[ωB97M-V/SMD//B3LYP-D4] Si–Si oxidation reaction between the HO₂⁻ anion and the SiH₂(OH)–SiF₃ molecular cluster model of silicon in water, +3 explicit H₂O, c(etchant) = 1 mol/L, stepwise oxidation, alternative to the most favorable path found (remark: this method missed its lab check): overall free-energy barrier ΔG‡ (25 °C, largest climb from the reactants or any earlier minimum) = 37.5 kJ/mol